* reaction Al(iPr-amd)I2* → AlI2* + iPr-amd* on Al/Cu-terminated η2-CuAl(001) (axes b < c < a), iPr-amd: N,N'-diisopropylacetamidinate: r²SCAN+rVV10//rev-vdW-DF2 (remark: this method puts whole depositions too far uphill) reaction energy for separately adsorbed reactants and products -0.10 eV
* β-Si3N4, defect pair of the N vacancy and a H interstitial defect, on N bonded to 3 Si at 1.74 Å on average, magnetization 1 μB per cell at charge -1 and 0 μB per cell at charge -2, not the lowest-energy form at charge -1: r2SCAN (remark: one charge is never the lowest (negative U)) configuration coordinate displacement ΔQ for the -1/-2 transition 1.67 amu^½ Å, largest atom displacement on changing charge state, -1/-2 0.24 Å
* wurtzite AlN, defect pair of a substitutional Ca impurity at the Al site and a substitutional S impurity at the N site, charge +1, spin 1/2, about Cs symmetry, nucleus: Al with 4 N at 1.85 to 1.97 Å, 1.97 Å from the atom with the most spin: HSE06 (remark: the isotropic part lacks core polarization) isotropic hyperfine parameter a for ²⁷Al -18.0 MHz, ²⁷Al anisotropic hyperfine constant b (A∥ = a + 2b) 0.80 MHz
* CHCHCHCHCC(a) → CCHCHCHCC(a) + H(a) on the Rh(100) facet: RPBE//rev-vdW-DF2 (remark: not checked against measurements) reaction energy for separately adsorbed reactants and products -0.23 eV
* InGaZnO4 in the amorphous state, O atom (bonded to 1 Ga and 3 Zn; 3.75 Å from the defect) at an O vacancy with one H 2.7 Å away (charge -1; as H on metal; the missing O was bonded to 1 In and 3 Zn; the metals nearest to the vacant site are In at 1.4 Å, Zn at 2.2 Å, Zn at 2.4 Å, Zn at 3.0 Å and In at 3.2 Å): LAK on r²SCAN geometries (remark: such values missed their lab check; a learned potential made the glass; metals trap two of the electrons, and in HSE06 such forms are almost never as stable as charge +1; includes a lasting rearrangement of the glass; the sign means little, as η is near 1) ¹⁷O NMR quadrupolar coupling parameter C_Q 3.40 MHz
* the reaction SiBr3I* → SiBr3* + I* on Mo/Si-terminated tetragonal MoSi2(110): r²SCAN+rVV10//rev-vdW-DF2 (remark: not checked against measurements) reaction energy for separately adsorbed reactants and products -0.62 eV
* Mo3Si in Pm-3n, free-standing 1.16 nm thick (100) film, 9 atomic layers, both faces Mo/Si-terminated: RPBE on rescaled r²SCAN geometries (remark: this method missed its lab check on elements' work functions) Φ 4.43 eV
* tetragonal HfO2:Mg,Mo (P42/nmc, 3.12% Mg and 3.12% Mo relative to all cations), σ = 0, single SQS configuration, Hf30MgMoO64: r²SCAN+rVV10 (remark: this method missed its lab check) ΔE relative to the polar Pca2_1 phase 52.7 meV per formula unit
* monoclinic HfO2 in No. 14, defect pair of a substitutional Nb impurity at the Hf site and a substitutional Sn impurity at the Hf site, charge 0, spin 1/2, about C1 symmetry, nucleus: Hf with 7 O at 2.03 to 2.25 Å, 3.28 Å from the atom with the most spin: PBEsol on HSE06 geometries (remark: hardly checked against measurements for such a metal; the isotropic part lacks core polarization) isotropic component of the ¹⁷⁷Hf hyperfine tensor 5.42 MHz, axial part (A∥ − A_iso)/2 of the ¹⁷⁷Hf hyperfine tensor 0.36 MHz
* wurtzite GaN, substitutional Pt impurity at the Ga site, charge -1, spin 1, about C3v symmetry, nucleus: N with 4 Ga at 1.93 to 1.96 Å, 4.96 Å from the atom with the most spin, mean of 6 alike: HSE06 atomic p spin population ρp (PAW sphere) 0.006 electrons
* alpha-quartz SiO2, defect pair of a substitutional Zr impurity at the Si site and a Cu interstitial defect, charge +2, spin 1/2, about C1 symmetry, nucleus: O with 2 Si at 1.62 to 1.65 Å, 2.62 Å from the atom with the most spin: DD-PBE0 on HSE06 geometries isotropic part of the ¹⁷O hyperfine tensor -8.09 MHz, uniaxial hyperfine constant b of the oxygen-17 nucleus (A∥ = a + 2b) -1.87 MHz, ¹⁷O CQ -5.05 MHz, Voronoi spin population of the atom 0.008 electrons
* a bilayer of SnSSe (S-Sn-Se from the bottom) on ZrSe2 in AbC CaB stacking, sites lettered from the bottom, anions in capitals, strained to a common lattice: rev-vdW-DF2 (remark: not checked against measurements; rough, as the gap is nearly or fully closed; sensitive to the choice of valence shells) energy difference ΔE from the AbC AbC configuration 98.08 meV per unit cell, interlayer separation measured between the facing planes of atoms 3.611 Å
* diamond cubic Si in Fd-3m, B on Si's site next to Se on Si's site, net spin 0 μB at charge +1 and 1 μB at charge 0: HISS configuration coordinate displacement ΔQ for the +1/0 transition 0.66 amu^½ Å, largest atom displacement on changing charge state, +1/0 0.09 Å
* 4H-SiC, defect pair of a substitutional vanadium impurity at the Si site and the C vacancy, on the hexagonal C and hexagonal Si sites, magnetic moment 0 μB in the -1 charge state and 1 μB in the -2 state, metastable configuration at charge -2: r2SCAN configuration coordinate displacement ΔQ for the -1/-2 transition 0.77 amu^½ Å, largest atom displacement on changing charge state, -1/-2 0.08 Å
* pre-reaction complex for the gas-phase abstraction reaction Zn(CH3)2 + Cl → Zn(CH2)(CH3) + HCl, spin-1/2 state: r²SCAN-D4//ωB97X-D3(BJ) (remark: not checked against measurements) relative enthalpy ΔH at 298 K (isolated reactants taken as zero) -189.6 kJ mol⁻¹
* amorphous In-Ga-O with In:Ga = 1:2, O atom (bonded to 3 Ga; 3.82 Å from the defect) at interstitial H (charge +1; as a hydroxyl; nearest metals Ga at 2.4 Å, Ga at 2.4 Å, Ga at 3.0 Å, Ga at 3.1 Å and In at 3.4 Å): HSE06 on r²SCAN geometries (remark: such values missed their lab check; a learned potential made the glass) ¹⁷O NMR quadrupolar coupling parameter C_Q 6.20 MHz
* beta-Ga2O3, defect pair of a substitutional Ca impurity at the Ga site and a substitutional Sn impurity at the Ga site, energetically preferred configuration in each charge state: HSEsol (remark: not checked against measurements) ΔV_rel (q = +1, EF = EV) 15.7 Å³, V_rel (q = +1, EF = CBM) 22.8 Å³
* reaction Ru(cyclo[C(CHCH3)CHCHCHCH])(dmpd)* → Ru(dmpd)* + cyclo[C(CHCH3)CHCHCHCH]* on Ru(0001), dmpd: 2,4-dimethylpentadienyl: harmonic transition-state theory on rev-vdW-DF2 (remark: this method missed its lab check on barriers; an adsorbate's ring lies on the surface, and has nearly left its metal) base-10 logarithm of the forward reaction rate constant in s⁻¹ at 200 °C 5.7, base-10 logarithm of the forward reaction rate constant in s⁻¹ at 300 °C 7.1, base-10 logarithm of the forward reaction rate constant in s⁻¹ at 400 °C 8.0
* [Ni(C3H4N2)2(OH)(H2O)3]+ (solvent: water), octahedral, triplet, ligand bound by 2 ring N, protonated at ring N ×2; ligand, in any protonation state: imidazole: B3LYP-D4/C-PCM with no outer waters highest vibrational wavenumber in the harmonic approximation 3832 cm-1
* amorphous indium gallium zinc oxide with an atomic ratio of In:Ga:Zn = 1:3:2, Zn atom (bonded to 4 O; to 5 O without the defect; 3.29 Å from the defect) at an O vacancy holding one H (charge +1; as H on metal; the missing O was bonded to 2 Ga and 1 Zn; nearest metals Ga at 1.8 Å, Zn at 2.0 Å, Ga at 2.8 Å, Zn at 3.3 Å and Ga at 3.5 Å): LAK on r²SCAN geometries (remark: such values missed their lab check; a learned potential made the glass; includes a lasting rearrangement of the glass) ⁶⁷Zn quadrupole coupling C_Q (eQV_zz/h) -41.0 MHz
* gallium on the arsenic site near the interface of Al2O3 on cation-terminated In0.5Ga0.5As(001), in In0.5Ga0.5As, 7.9 Å from Al2O3/In0.5Ga0.5As interface 2, lower cation-terminated In0.5Ga0.5As(001) face, site coordinated by 2 Ga and 2 In: HSE06 (remark: one site in one model; one charge is only metastable; not converged with the cell's size; this method missed its lab check) trap energy ET − EV for the +2/+1 transition, with respect to the In0.5Ga0.5As valence band -0.32 eV, EC − Et (+2/+1, In0.5Ga0.5As) 0.84 eV, Fermi level above the amorphous Al2O3 VBM at which charge states +2 and +1 have equal formation energy 1.56 eV, E_CBM(a-Al2O3) − ε(+2/+1) 3.88 eV
* amorphous indium gallium zinc oxide with an atomic ratio of In:Ga:Zn = 5:1:3, In atom (bonded to 6 O; 3.57 Å from the defect) at interstitial H (charge -1; as H on metal; nearest metals In at 2.0 Å, In at 2.0 Å, Zn at 2.6 Å, Zn at 3.0 Å and Ga at 3.2 Å): r2SCAN (remark: not checked against measurements; a learned potential made the glass; usually not the lowest form at this charge; without the cell's charged background, about 0.2 eV higher per unit of positive charge; with the core hole its sign may differ) initial-state In 1s core-level shift (CLS) from the mean In binding energy in the defect-free film -0.19 eV, In 1s binding energy shift in the initial-state approximation, relative to the same atom without the defect -0.31 eV
* CH3Cl on the θ-CuAl2(101) surface terminated by Al and Cu: rev-vdW-DF2 (remark: this method missed its lab check) surface binding energy of the adsorbate, Eb (negative if bound) -0.29 eV, formation energy referenced to gas-phase CH4, HCl and H2 0.55 eV
* GaAs(110) clean surface, reaction H2O → OH* + H* (dissociative adsorption), slab model with a 1.35 nm² lateral cell: r²SCAN+rVV10 (remark: this method missed its lab check on barriers) activation energy from the adsorbed state 1.53 eV, ETS relative to separated reactants 0.56 eV, reverse barrier 0.62 eV